Calculated properties

At the DFT-PBE level, ZnSiH6 (space group Imma) (on the lattice of ZnGeH6) shows a calculated VBM–CBM gap of 1.3 eV.
At the PBE0@PBE level, a 2D sheet of ordered Bi2S0.5Se2.5 (remark: doubtful) shows an ionization potential (IP) of 6.6 eV.
According to GW (G₀W₀@LDA), AgCuO (space group Cmme) (remark: doubtful: the step to a band edge, which was taken from another method's bands, may not hold here) has a calculated VBM–CBM gap of 0.9 eV.
According to optB88-vdW, In2NSb (space group P3m1) has an average volume per atom of 26 Å3/atom.